First-principles data

Y4Pt5Zn (C2/m) was studied in r2SCAN meta-GGA, where its second-order elastic constant C$_{44}$ equals 54.6 GPa, its second-order elastic constant C$_{55}$ equals 31.1 GPa, its second-order elastic constant C$_{66}$ equals 48.5 GPa, its second-order elastic constant C$_{15}$ equals 3.1 GPa, its second-order elastic constant C$_{25}$ equals 0.6 GPa and its second-order elastic constant C$_{35}$ equals 1.9 GPa.